DFT results

cubic AlRu (space group Pm3̄m), freestanding 1.9 nm (110) film, 9 layers of atoms, upper face decorated with ordered oxygen adatoms at an areal density of 7.9 nm⁻² by RPBE on rescaled r²SCAN geometries (remark: not checked against measurements) → adsorption energy per O atom (against ½ O2, negative if bound, without zero-point energy) -2.81 eV